{"formula": "2H-tungsten(IV) sulfide", "sg": "#194", "xc": "G0W0 from r²SCAN (with r²SCAN's spin-orbit coupling added)", "computed excess of the least direct gap over the band gap by G0W0 with spin-orbit coupling [eV]": 0.56}
{"formula": "NaGaTe₂", "sg": "#140", "xc": "G0W0 from r²SCAN (with r²SCAN's spin-orbit coupling added)", "computed excess of the least direct gap over the band gap by G0W0 with spin-orbit coupling [eV]": 0.30}
{"formula": "alpha-zinc pyrovanadate", "xc": "G0W0 from r²SCAN (with r²SCAN's spin-orbit coupling added)", "computed excess of the least direct gap over the band gap by G0W0 with spin-orbit coupling [eV]": 0.11}